r2SCAN+rVV10 gives V3RbO8 [P21/m, monoclinic] a cell volume per atom of 13.3 Å³/atom. HSE06 gives NiMg3O4 [R-3m, rhombohedral] (wavelength: 193) an index of refraction at λ = 193 nm (HSE06) of 2.05 and a Δn at 193 nm (HSE06 bands) of 0.055. r2SCAN+rVV10 gives AgInSnSe4 [I-4] a calculated minimum direct band gap of 1.06 eV. AMSET without the carriers' screening of phonons (r2SCAN's bands fitted to HSE06's, with spin-orbit coupling) predicts that Mg2CdTe3 [Cc] has an AMSET electron drift mobility at T = 600 K of 94 cm² V⁻¹ s⁻¹, a (S²σ)_max (n-type, T = 600 K, AMSET) of 3.7 μW/(cm K²), an n-type Seebeck coefficient S (10¹⁹ cm⁻³, 600 K, AMSET) of -176 μV K⁻¹, a peak n-type ZT at 600 K with an assumed lattice thermal conductivity of 0.19, an electron mobility μe at 600 K along the second-highest-mobility axis (AMSET) of 92 cm² V⁻¹ s⁻¹ and a 1/τ_POP (electrons, pure crystal, 600 K) of 95.8 per ps. r2SCAN gives the SnNi2Er2 (211) surface [P4/mbm, tetragonal] (no spin) a surface energy of 1.30 J m⁻². r2SCAN+U+rVV10 gives MoI3 [P63/mcm, hexagonal] a heat of formation of -0.47 eV/atom. Experimentally, MoI3 (phase not stated) has a formation enthalpy of -113 kJ/mol. r2SCAN+rVV10 predicts that Sb16Se3 [R-3m, rhombohedral] has a G-modulus of 26 GPa and a Young modulus of 64 GPa. r2SCAN+rVV10 gives TiK2Si3O9 [R3, rhombohedral] a G-modulus of 43 GPa and a Young modulus of 101 GPa. LDA gives ZnPtSr [Pnma, orthorhombic] a heat of formation of -0.71 eV/atom. r2SCAN predicts that TiMoB2 [Amm2] has a cell volume per atom of 10.2 Å³/atom. r2SCAN gives the NiCoV6 (211) surface [Pm-3, cubic] (no spin) a work function of 4.15 eV. r2SCAN+rVV10 gives Zn2MgSe3 [Cc, monoclinic] a density of 4.60 g/cc, an energy above the lowest-energy combination of other phases of 20 meV per atom and a crystal binding energy relative to isolated atoms of 3.24 eV/atom. the Boltzmann equation for a metal (r2SCAN, scaled by Ziman's formula, with PBEsol's spin-orbit correction) predicts that Hf4CN3 [R-3m] has a phonon contribution to the resistivity at 77 K from Ziman's formula with the r2SCAN functional and any spin-orbit coupling (SOC) correction of 2.10 μΩ-cm. HSE06 gives GePN3 [Cc] a calculated energy gap of 5.31 eV. r2SCAN predicts that KSn4Se8 [R-3m] has a G-modulus of 10 GPa and a Young modulus of 25 GPa. G0W0 from r2SCAN gives NaHf3S6 [C2/m] a reduction in band dispersion at EF by G₀W₀ corrections to r²SCAN of -3 %, a r2SCAN+G0W0 occupied QP bandwidth of 0.44 eV and a G_0W_0(r²SCAN) QP spectral weight Z at the Fermi energy of 0.608. HSE06 predicts that AlCuS2 [R-3m, rhombohedral] has a calculated energy gap of 2.55 eV. When AlCuS2 (chalcopyrite, I-42d) is measured, the band gap is 3.49 eV (300 K, direct, electroreflectance). r2SCAN predicts that PbSi3 [P-4m2] has a G-modulus of 44 GPa and a Young modulus of 109 GPa. r2SCAN gives the (100) surface of PdSnAs [P21/c] a surface energy of 0.73 J m⁻². Boltzmann equation in PET-OMAD, on a structure that the potential relaxed and DFT didn't gives Sn5Se7 [P21/m] (temperature: 300) an isotropic average of the lattice thermal conductivity κl at 300 K from MLP-based BTE calculations of 0.92 W/m·K, a maximum directional lattice thermal conductivity κ_lat at T = 300 K (BTE with MLIP force constants) of 1.53 W/m·K, a smallest principal value of the MLIP-based BTE lattice thermal conductivity tensor at 300 K of 0.44 W/m·K, a max/min LTC anisotropy at 300 K (MLIP-BTE) of 3.47, a mean lattice contribution to the thermal conductivity at 300 K with all elements monoisotopic (Boltzmann equation, machine-learnt potential) of 0.92 W/m·K and an average phonon linewidth as a percentage of frequency at 300 K from a BTE calculation with a machine learning potential (MLP) of 2.90 %. r2SCAN+rVV10 predicts that SnHf2 [P63/mmc, hexagonal] has a cell volume per atom of 21.1 Å³/atom. r2SCAN gives AlN a bulk modulus K of 210 GPa. Experimentally, it has a bulk modulus of 208 GPa (wurtzite). self-consistent phonons (a learned potential corrected by r2SCAN, on DFT's structure as the potential relaxed it when warm) predicts that Ti3Y5N8 [R-3m, rhombohedral] (temperature: 300) has a static ω_min in the supercell (SCPH, r2SCAN-corrected ML potential, T = 300 K) of 58 cm-1, a lowest static phonon frequency among unit-cell-doubling modes at 300 K from SCPH using an r²SCAN-corrected interatomic potential of 58 cm-1, a static SCPH frequency of the lowest zone-center optical mode at 300 K using an r2SCAN-corrected MLIP of 90 cm-1, a lattice anharmonicity σ for thermal plus zero-point displacements at 300 K by SCPH with an r2SCAN-corrected machine-learning force field of 0.22, a SCPH volume V at T = 300 K with an interatomic potential corrected to the r2SCAN level of 12.61 Å³/atom and a SCPH phonon free energy at 300 K using a machine-learned potential corrected to r2SCAN of 33.6 meV per atom. r2SCAN predicts that Ti3CrTe6 [R-3, rhombohedral] has an energy width of the hyperbolic regime of 0.00 eV, a chroma C* of 3, a CIE L* of 69, an a* of 2, a CIE 1976 colour parameter b* of 2 and a plasma energy (minimum over polarisation directions) of 0.96 eV.